Calculated properties

Compound & System & Method & Remark & Mean displacement of the anion sublattice relative to the cation sublattice [Å] & Effective charge per anion over the polarisation reversal path [e] \\
\hline
polar orthorhombic (Pca21) ZrO2 & (101) film at +3% biaxial strain, uniform polarization reversal with oxygen crossing the cation planes, through Pbcm & r2SCAN+rVV10 & - & 0.796 & -2.05 \\
wurtzite AlN with Zn on 8.33% of the cation sites and Zr on 8.33% of the cation sites & (0001) film at 0% biaxial strain, one quasi-random Al40Zn4Zr4N48 cell, uniform polarization reversal through the layered hexagonal structure & r2SCAN+rVV10 & - & 1.144 & -2.97 \\
Pca21-phase ZrO$_2$ doped with 6.25% Al and 3.12% Si (cation-site basis) and containing 1.56% compensating O vacancies (O-site basis) & zero stress, one Zr$_{29}$Al$_2$SiO$_{63}$ SQS supercell, coherent switching, oxygen moving across the cation planes, Pbcm pathway & r2SCAN+rVV10 & the polar phase is strongly distorted & 0.877 & -2.00 \\
polar orthorhombic (Pca21) Hf$_{0.5}$Zr$_{0.5}$O$_2$ with Ga on 12.5% of the cation sites and compensating vacancies on 3.12% of the O sites & (001) film, +2% biaxial strain, Hf$_{14}$Zr$_{14}$Ga$_4$O$_{62}$ SQS cell, homogeneous polarization switching via Pbcm with O crossing the cation planes & r2SCAN+rVV10 & the polar phase is strongly distorted; includes an atom's hop to another site & 0.853 & -2.05 \\